Simulation summary

Q: What does r2SCAN give for Y8Si5As (space group I-4, #82)?
A: The (ρλ)_max (worst transport axis) is 37.2 ×10⁻¹⁶ Ω m².

Q: What does r2SCAN give for Ti10Al3Sb3 (titanium aluminum antimonide) (space group P-62m, #189)?
A: The (ρλ)_max (worst transport axis) is 32.5 ×10⁻¹⁶ Ω m².

Q: What does r2SCAN give for the Mo-Pd-Pt compound Mo2PdPt3 (space group Pmm2, #25)?
A: The (ρλ)_max (worst transport axis) is 17.6 ×10⁻¹⁶ Ω m².

Q: What does r2SCAN give for the Mg-Zn-In compound Mg6Zn5In (space group P2/m, #10)?
A: The (ρλ)_max (worst transport axis) is 9.97 ×10⁻¹⁶ Ω m².

Task: estimate the r2SCAN result for the Zr-Nb-In compound Zr2NbIn (space group P4/mmm, #123).
Answer: (ρλ)_max (worst transport axis) 17.4 ×10⁻¹⁶ Ω m²

Task: estimate the r2SCAN result for Ba2Au3InSn4 (space group P-4m2).
Answer: (ρλ)_max (worst transport axis) 49.4 ×10⁻¹⁶ Ω m²

Task: estimate the r2SCAN result for the Nb-V-Mo compound NbVMo14 (space group Cmmm, #65).
Answer: (ρλ)_max (worst transport axis) 8.36 ×10⁻¹⁶ Ω m²

Q: What does r2SCAN give for Ag3TeS (space group P-1, #2)?
A: The (ρλ)_max (worst transport axis) is 367 ×10⁻¹⁶ Ω m².